According to r²SCAN-D4/SMD//B3LYP-D4 with 12 explicit outer waters, the aqueous ligand substitution [InCl₅(H₂O)]²⁻ + Cl⁻ → [InCl₆]³⁻ + H₂O (remark: the same calculation in ωB97M-V/SMD missed its lab check; the method's mean absolute error on like measurements is 1.9 log units) has a log stability constant (log₁₀ K) at 25 °C of -5.6.